Calculated properties

When a neutral C vacancy (5-fold site) in DyAl3C3 (P63/mmc) (42-atom cell, from the pure elements) is calculated with MACE-MPA-0 (machine-learned potential), the ΔEf is 2.07 eV.
When neutral H_i in SrLaAgSe3 (Cmcm, orthorhombic) (36 atoms per supercell, pure elements as reference) is calculated with PET-OMat-S+D3(BJ) (machine-learned potential), the ΔEf is 1.41 eV.
We ran r2SCAN on neutral Hf_Al in HfPt5Al (P4/mmm, tetragonal) (28 atoms per supercell, pure elements as reference) and found that its ΔEf is 1.14 eV.
We ran HSE06 on neutral Pb_Ti in Ba3Ti2PbO9 (P-3m1, trigonal) (30 atoms per supercell, pure elements as reference) and found that its ΔEf is 8.09 eV.
When a neutral K-on-Au antisite in K3Au3As2 (R-3m) (32-atom cell, from the pure elements) is calculated with SevenNet-l3i5 (machine-learned potential), the ΔEf is 0.51 eV.
We ran HSE06 on neutral Vac_Ir in K2CuIrH6 (P-3m1, trigonal) (60 atoms per supercell, pure elements as reference) (remark: doubtful: it includes the strain energy of another functional's geometry) and found that its ΔEf is 7.16 eV.
When neutral Vac_Cd (next to 2 S and 2 Se) in Cd2Zn4S5Se (Cm, monoclinic) (36 atoms per supercell, pure elements as reference) is calculated with MACE-MPA-0 (machine-learned potential), the ΔEf is 2.23 eV.
When a neutral Au interstitial in Ba6Au2Al (Fmmm) (27-atom cell, from the pure elements) is calculated with r2SCAN+SOC (remark: doubtful: it includes the strain energy of another functional's geometry), the ΔEf is -1.10 eV.
We ran r2SCAN on a neutral Sb vacancy in Ti4SbN2S (P-6m2) (32-atom cell, from the pure elements) and found that its ΔEf is 1.29 eV.
We ran r2SCAN on neutral Pb_Sn (next to 6 Se) in Pb3Sn2Se4Te (Cm, monoclinic) (30 atoms per supercell, pure elements as reference) and found that its ΔEf is -0.56 eV.
We ran HSE06 on neutral Vac_Si (site 3 of 3) in Si3CGe2 (Cm, monoclinic) (36 atoms per supercell, pure elements as reference) (remark: doubtful: it includes the strain energy of another functional's geometry) and found that its ΔEf is 3.68 eV.
When a neutral Rh vacancy in RuRhCo (I4mm) (27-atom cell, from the pure elements) is calculated with r2SCAN, the ΔEf is 2.21 eV.